First-principles data

* MoNi5 in Cmmm: PBEsol density of states within about 0.2 eV of the Fermi level 0.910 states/eV per atom, shear modulus (Hill average) 107.0 GPa, Young's modulus (Hill average) 280.0 GPa, Poisson's ratio (Hill average) 0.309, longitudinal speed of sound in a polycrystal 6.313 km/s, transverse speed of sound in a polycrystal 3.320 km/s